DFT results

Task: estimate the transition-state theory on r²SCAN+rVV10 with PBEsol's prefactor result for Ir/Ru(0001) (single adatom, B step, triangular microfacet) (remark: this method missed its lab check on barriers; the program warned about an electronic state; the slab's magnetism may be an artefact; the prefactor is assumed, and may be tenfold off).
Answer: push-out rate per path for descending the step at 25 °C 45000 s⁻¹, push-out rate per path for descending the step at 100 °C 1.6e+06 s⁻¹, push-out rate per path for descending the step at 250 °C 1e+08 s⁻¹ and push-out rate per path for descending the step at 400 °C 9.7e+08 s⁻¹

Q: What does transition-state theory on RPBE with r²SCAN+rVV10's prefactor give for an isolated Ag adatom at a close-packed step of the Ag(100) surface (remark: the same calculation in r2SCAN+rVV10 missed its lab check on barriers; the prefactor is assumed, and may be tenfold off)?
A: The push-out rate per path for descending the step at 25 °C is 62000 s⁻¹, the push-out rate per path for descending the step at 100 °C is 2.1e+06 s⁻¹, the push-out rate per path for descending the step at 250 °C is 1.1e+08 s⁻¹ and the push-out rate per path for descending the step at 400 °C is 1e+09 s⁻¹.

Q: What does transition-state theory on RPBE with r²SCAN+rVV10's prefactor give for a single Mo adatom at a close-packed step, with Bi in every second site of its edge, of Mo(110) (remark: the same calculation in r2SCAN+rVV10 missed its lab check on barriers; the adatom is metastable, as it's lower once it enters or rearranges the surface; the added element's arrangement is assumed; the prefactor is assumed, and may be tenfold off)?
A: The push-out rate per path for descending the step at 25 °C is 3.4e+06 s⁻¹, the push-out rate per path for descending the step at 100 °C is 4.9e+07 s⁻¹, the push-out rate per path for descending the step at 250 °C is 1e+09 s⁻¹ and the push-out rate per path for descending the step at 400 °C is 5.5e+09 s⁻¹.

Q: What does transition-state theory on RPBE with PBEsol's prefactor give for one adsorbed Cu atom at a step along the close-packed direction of Cu(100) with an alternating Cu–Co edge (remark: the same calculation in r2SCAN+rVV10 missed its lab check on barriers; the added element's arrangement is assumed; the prefactor is assumed, and may be tenfold off)?
A: The push-out rate per path for descending the step at 25 °C is 22000 s⁻¹, the push-out rate per path for descending the step at 100 °C is 1e+06 s⁻¹, the push-out rate per path for descending the step at 250 °C is 7.7e+07 s⁻¹ and the push-out rate per path for descending the step at 400 °C is 8.5e+08 s⁻¹.

Q: What does transition-state theory on PBEsol with r²SCAN+rVV10's prefactor give for a single Au adatom at an A-type step on Au(111) (remark: the same calculation in r2SCAN+rVV10 missed its lab check on barriers; the prefactor is assumed, and may be tenfold off)?
A: The push-out rate per path for descending the step at 25 °C is 2.8e+07 s⁻¹, the push-out rate per path for descending the step at 100 °C is 2.4e+08 s⁻¹, the push-out rate per path for descending the step at 250 °C is 2.8e+09 s⁻¹ and the push-out rate per path for descending the step at 400 °C is 1.1e+10 s⁻¹.

Q: What does transition-state theory on RPBE with r²SCAN+rVV10's prefactor give for Ru/Ir(111) (single adatom, B step, triangular microfacet) (remark: the same calculation in r2SCAN+rVV10 missed its lab check on barriers; functionals disagree on its spin; the prefactor is assumed, and may be tenfold off)?
A: The push-out rate per path for descending the step at 25 °C is 28000 s⁻¹, the push-out rate per path for descending the step at 100 °C is 1.1e+06 s⁻¹, the push-out rate per path for descending the step at 250 °C is 6.9e+07 s⁻¹ and the push-out rate per path for descending the step at 400 °C is 7e+08 s⁻¹.

Task: estimate the transition-state theory on RPBE with PBEsol's prefactor result for a single Rh adatom at an A step (with a square microfacet), with Ti in every second site of its edge, of Rh(111) (remark: the same calculation in r2SCAN+rVV10 missed its lab check on barriers; the added element's arrangement is assumed; the prefactor is assumed, and may be tenfold off).
Answer: push-out rate per path for descending the step at 25 °C 1.4e+10 s⁻¹ and push-out rate per path for descending the step at 100 °C 3.9e+10 s⁻¹

Task: estimate the transition-state theory on r²SCAN+rVV10 result for a single Co adatom at a type-A step edge (square microfacet) of Al(111) (remark: this method missed its lab check on barriers; the adatom is metastable, as it's lower once it enters or rearranges the surface; the prefactor is assumed, and may be tenfold off).
Answer: push-out rate per path for descending the step at 25 °C 2.9e+09 s⁻¹, push-out rate per path for descending the step at 100 °C 1.2e+10 s⁻¹, push-out rate per path for descending the step at 250 °C 6e+10 s⁻¹ and push-out rate per path for descending the step at 400 °C 1.5e+11 s⁻¹

Q: What does transition-state theory on RPBE with PBEsol's prefactor give for a single Ir adatom at a close-packed step on the Ta(110) surface (remark: the same calculation in r2SCAN+rVV10 missed its lab check on barriers; the prefactor is assumed, and may be tenfold off)?
A: The push-out rate per path for descending the step at 25 °C is 0.0022 s⁻¹, the push-out rate per path for descending the step at 100 °C is 2.0 s⁻¹, the push-out rate per path for descending the step at 250 °C is 4900 s⁻¹ and the push-out rate per path for descending the step at 400 °C is 360000 s⁻¹.

Task: estimate the transition-state theory on r²SCAN+rVV10 with RPBE's prefactor result for a single Au adatom at a type-A step edge (square microfacet) of Co(0001) (remark: this method missed its lab check on barriers; the prefactor is assumed, and may be tenfold off).
Answer: push-out rate per path for descending the step at 25 °C 1.8e+07 s⁻¹, push-out rate per path for descending the step at 100 °C 1.6e+08 s⁻¹, push-out rate per path for descending the step at 250 °C 1.9e+09 s⁻¹ and push-out rate per path for descending the step at 400 °C 7.5e+09 s⁻¹